1. monoclinic EuI3O9 [P21/c]: r2SCAN onset of opposite-spin states below the top of the valence band 0.05 eV, conduction band edge splitting ΔEc between spin channels 3.46 eV
2. monoclinic NaV3O7 [C2]: r2SCAN+U onset of opposite-spin states below the top of the valence band 2.08 eV, conduction band edge splitting ΔEc between spin channels 0.53 eV
3. cubic CuAlCr4Se8 [F-43m]: r2SCAN onset of opposite-spin states below the top of the valence band 0.00 eV, conduction band edge splitting ΔEc between spin channels 0.17 eV
4. triclinic C20H20N6NiO10 [P-1]: r2SCAN+rVV10 onset of opposite-spin states below the top of the valence band 0.18 eV, conduction band edge splitting ΔEc between spin channels 0.00 eV
5. hexagonal Cs3ReF8 [P63mc]: r2SCAN onset of opposite-spin states below the top of the valence band 1.31 eV, conduction band edge splitting ΔEc between spin channels 0.33 eV
6. RaPu(PO4)2 [C2/c]: r2SCAN+U onset of opposite-spin states below the top of the valence band 0.09 eV, conduction band edge splitting ΔEc between spin channels 0.98 eV
7. InCrSbF6 [P1]: r2SCAN+U+rVV10 onset of opposite-spin states below the top of the valence band 0.72 eV, conduction band edge splitting ΔEc between spin channels 0.06 eV
8. cubic Cs2LiCmCl6 [Fm-3m]: r2SCAN+rVV10 onset of opposite-spin states below the top of the valence band 0.45 eV, conduction band edge splitting ΔEc between spin channels 1.01 eV
9. orthorhombic C4H6CuO5 [Pmn21]: r2SCAN+rVV10 onset of opposite-spin states below the top of the valence band 0.05 eV, conduction band edge splitting ΔEc between spin channels 2.45 eV
10. monoclinic Rb2PaU2Se6 [C2/m]: r2SCAN+rVV10 onset of opposite-spin states below the top of the valence band 2.15 eV, conduction band edge splitting ΔEc between spin channels 0.46 eV
11. monoclinic C4H12CuN10O8 [P21/c]: r2SCAN+rVV10 onset of opposite-spin states below the top of the valence band 0.74 eV, conduction band edge splitting ΔEc between spin channels 0.01 eV
12. orthorhombic Na2PuBr5 [Cmcm]: r2SCAN+U onset of opposite-spin states below the top of the valence band 0.74 eV, conduction band edge splitting ΔEc between spin channels 1.70 eV